Calculated properties

SnZrHfS₆ [No. 148]
functional: PBE0
computed smallest direct gap: 2.577 eV

Ca4SeTe3 [Cmmm]
functional: PBEsol
elastic Debye temperature: 266.6 K

GaMnIr2 [P4/mmm], spins parallel
functional: OFR2
remark: doubtful: the average over energy may be far from the value at the Fermi level itself, and can even change the other way
spin polarisation near the Fermi level: 87.14 %

KNaSr2Cl6 [R3], +2.25% uniaxial strain along [11-20]
functional: PET-OMat-S+D3(BJ) (machine-learned potential)
energy relative to the unstrained cell: 0.976 meV/atom
uniaxial stress, positive in tension: 0.473 GPa